Simulation summary

HSE06 hybrid DFT gives a neutral Pt vacancy (site 4 of 4) in Y3Pt8Cu (P1) (36-atom cell) a density of states within about 0.4 eV of the Fermi energy of 0.454 states/eV per atom.
r²SCAN+SOC predicts that the (100) surface of LaIrRhSnP (P4/nmm) (6.2 Å film) has a work function φ of 3.9 eV.
DFT (PBEsol) predicts that Cu substituting for Pd (site 3 of 3) in PtPd5GeSi2 (Amm2) (1 in 20) has a density of states within about 0.4 eV of the Fermi energy of 0.178 states/eV per atom.
HSE06 hybrid DFT gives Co5CuGa4 (110) (P4/mmm, tetragonal) (6.0 Å thick film) a computed bandgap energy of 0.0 eV.
r2SCAN meta-GGA gives Be6NiO8 (Fm-3m, cubic) a ν_VRH of 0.251, an isotropic aggregate VP of 10.06 km s⁻¹, a transverse wave speed cT in a polycrystalline solid of 5.802 km s⁻¹ and a Debye temperature (elastic) of 1020 K.
HSE06 hybrid DFT predicts that the (11-20) surface of CsIBr2 (R-3m) (16.1 Å film) has an E_vac − E_VBM of 6.6 eV.
MACE-MPA-0 (machine-learned potential) predicts that FeIrB (Fdd2, orthorhombic) has a cell volume per atom of 12 Å³/atom.
HSE06 hybrid DFT gives Ga substituting for Si (site 3 of 8) in Si8CGe7 (Pm) (1 in 16) a substitution energy E_sub of 0.7 eV.
r2SCAN meta-GGA predicts that the (110) surface of FeRhCoGa (F-43m) (4.1 Å film) has a mean nearest-neighbour (NN) spacing of 2.462 Å, a film thickness measured between the outermost atomic centers of 2.390 Å and a shortest interatomic distance d_min of 2.435 Å.
SOGGA gives a neutral Sn antisite on the Au site (9-fold site) in BaAu2AlSn (P4/nmm, tetragonal) (30-atom cell, chemical potentials of the pure elements) (remark: doubtful: it includes the strain energy of another functional's geometry) a formation energy E_f of 0.3 eV.
r2SCAN meta-GGA gives Sr2Cu2SSeF2 (P4mm) an a-axis length of 3.991 Å and a cell parameter along the c axis of 8.771 Å.
HSE06 hybrid DFT predicts that the (100) surface of Cu2InAlTe4 (I-42m) (9.1 Å film) has a computed bandgap energy of 1.3 eV.